PBEsol ΔSCF on r2SCAN+rVV10 geometries run on bare Co(0001), surface Co atom (bonded to 9 Co, and to Si of the adsorbate; level with the adsorbate-free surface's top heavy atom; one of 2 alike) beside the adsorbed product of the step SiH2Cl* → SiH2* + Cl* (earlier: SiH2Cl2 dissociates at its bond to Cl), coverage 1.19 per nm² (remark: its lab check passed, but had no case like this; its calibration, in a metal, may not carry over; the product may have lower forms; about the mean of a spin-split line) finished: BE(Co 2p3/2) relative to the Fermi edge with single-line experimental calibration = 778.24 eV